Calculated properties

Within DFT-PBEsol, a Pd_i⁰ center in Pd3S4 in Fd-3m, no. 227 (56-atom simulation cell) is found to have a density of states N(E) averaged over approximately EF ± 0.4 eV of 0.433 states/eV per atom.
Pt8ZrSn7 in P-6m2, no. 187 (two widely spaced dopants) was studied in hybrid DFT (HSE06), where its density of states N(E) averaged over approximately EF ± 0.4 eV equals 0.351 states/eV per atom.
Within DFT (r2SCAN), Nb substituting for Ti in NiTi in Pnma (1 in 16) is found to have a density of states N(E) averaged over approximately EF ± 0.4 eV of 0.891 states/eV per atom.
Ti2PtAl3 in Cmmm, no. 65 was studied in AM05, where its density of states N(E) averaged over approximately EF ± 0.4 eV equals 0.652 states/eV per atom.
A V_Ti⁰ center (15-fold site) in Ti4Al3 in Cmmm, no. 65 (28-atom simulation cell) was studied in DFT-PBEsol, where its density of states N(E) averaged over approximately EF ± 0.4 eV equals 0.795 states/eV per atom.
A neutral V vacancy (next to 3 Cr, 7 Mn and 4 V) in V4Cr2Mn3 in P-3m1 (36-atom cell) was studied in HSEsol, where its density of states N(E) averaged over approximately EF ± 0.4 eV equals 0.468 states/eV per atom.
Within DFT-PBEsol, C substituting for N (site 3 of 4) in Zr4Ti2NbN7 in R-3m (3.57% C) (remark: doubtful: the cells may differ in a second way, such as a distortion that only some of them made, so their differences needn't come from the stated change) is found to have a density of states N(E) averaged over approximately EF ± 0.4 eV of 0.365 states/eV per atom.
A Ba_i⁰ center in Ba2CaAu in R3m, no. 160 (28-atom simulation cell) was studied in HISS (remark: doubtful: the cell, or its vacuum, may be too small for this result), where its density of states N(E) averaged over approximately EF ± 0.4 eV equals 0.940 states/eV per atom.
Within DFT (r2SCAN), a V_Ru⁰ center in La2RuPd in Fm-3m, no. 225 (32-atom simulation cell) is found to have a density of states N(E) averaged over approximately EF ± 0.4 eV of 0.548 states/eV per atom.
A Pt_Al center (site 1 of 3) in h-TiAl2 (site fraction 1/24) was studied in DFT-PBEsol, where its density of states N(E) averaged over approximately EF ± 0.4 eV equals 0.503 states/eV per atom.
A Sr_K center in KFeF3 in Pm-3m, no. 221 (site fraction 1/8) was studied in DFT-PBEsol, where its density of states N(E) averaged over approximately EF ± 0.4 eV equals 0.649 states/eV per atom, its spin polarization P close to the Fermi level equals -99.97 %, its total spin magnetic moment of the cell equals 31 μ_B and its largest local magnetic moment (spin contribution) equals 3.415 μ_B.
A La_Ce center in CeNi2 in Fd-3m, no. 227 (site fraction 1/8) was studied in hybrid DFT (HSE06), where its density of states N(E) averaged over approximately EF ± 0.4 eV equals 1.042 states/eV per atom.
A Rh_Fe⁰ center in Fe2RhPd in P4/mmm, no. 123 (32-atom simulation cell) was studied in r2SCAN+rVV10, where its density of states N(E) averaged over approximately EF ± 0.4 eV equals 0.635 states/eV per atom, its spin polarization P close to the Fermi level equals 0.67 %, its total spin magnetic moment of the cell equals 3.2 μ_B and its largest local magnetic moment (spin contribution) equals 3.449 μ_B.
TaW2MoSe8 in Cm, no. 8 was studied in DFT (LDA), where its density of states N(E) averaged over approximately EF ± 0.4 eV equals 0.292 states/eV per atom.
An Au_i⁰ center in Ca2Pt3AuGe4 in P-4m2, no. 115 (30-atom simulation cell) was studied in DFT-PBEsol, where its density of states N(E) averaged over approximately EF ± 0.4 eV equals 0.417 states/eV per atom.
Within r2SCAN+rVV10, a Cd_Pd center (site 2 of 3) in PtPd5 in P-6m2, no. 187 (site fraction 1/45) is found to have a density of states N(E) averaged over approximately EF ± 0.4 eV of 1.700 states/eV per atom.